r2SCAN+U gives Mn₃Si₂O(PO₄)₆ (R3̄c, rhombohedral) a volume per atom of 12.7 A^3/atom.